Formula  Case  Theory  Remark  Result
ruthenium (0001) deposited on strontium oxide (110) (rock salt structure)  -  r2SCAN+rVV10 with HSE06 band edges  -  electron barrier 1.82 eV
SrPd2 (110)/TiW (110) [bcc (110)] interface  -  r2SCAN+rVV10  -  work of separation 3.41 J/m²; shortest distance across 2.38 Å; contact potential -0.78 eV
gallium deposited on cadmium selenide (10-10)  -  r2SCAN with HSE06 band edges  this method failed a lab check: a barrier's change between two contacts on one III–V crystal; this method failed a lab check: a barrier's change between two nitrides or other such compounds on Si or Ge  electron barrier -0.18 eV; hole barrier 1.59 eV
potassium cuprate(III) (110) grown on zinc germanium nitride (100)  -  r2SCAN+rVV10 with HSE06 band edges  -  valence offset (film less substrate) -1.65 eV; conduction offset (film less substrate) -1.97 eV
NbN on AlN(10-10)  -  r2SCAN with HSE06 band edges  this method failed its lab check  electron barrier 2.75 eV; hole barrier 2.86 eV
Si→Ge substitution at the Ti5Si3(10-11)/Si(001) junction interface  1.69×10¹⁴ atoms/cm²  HSE  the contact is strongly strained; an idealized interface; the same calculation in r2SCAN failed its lab check  segregation energy (from the interior of Si) -0.04 eV; segregation energy (from the interior of Ti5Si3) -0.20 eV; partition energy (inside Ti5Si3 less inside Si) 0.16 eV
Fm-3m ThGe(100) on P63mc CdS(10-10)  -  r2SCAN+rVV10 with HSE06 band edges  this method failed a lab check: a barrier's change between two metals on one substrate  electron barrier 0.16 eV; hole barrier 2.03 eV
gold (001) deposited on cadmium fluoride (111) (fluorite structure)  -  r2SCAN+rVV10 with HSE06 band edges  -  electron barrier 1.09 eV
Sr0.5Ba0.5ZrO3–Pb0.5Sr0.5ZrO3 heterointerface, pseudomorphic on PbHfO3(001)  -  a dielectric-dependent hybrid with spin–orbit coupling  this method failed a lab check: barrier for electrons  electron barrier from the first layer into the second 0.038 eV
lanthanum oxysulfide (0001)/hafnium disulfide (0001) interface  -  r2SCAN+rVV10  -  work of separation 0.36 J/m²; shortest distance across 3.08 Å; interface dipole -0.27 eV
gold (100)/ML titanium trisulfide contact  -  r2SCAN+rVV10 with HSE06 band edges  this method failed a lab check: a barrier's change between two contacts, against spectra  electron barrier 0.258 eV; hole barrier 0.857 eV
aluminum titanate (010) grown on SrZrN2 (10-14)  -  r2SCAN+rVV10 with HSE06 band edges  -  valence offset (film less substrate) -2.82 eV; conduction offset (film less substrate) 0.75 eV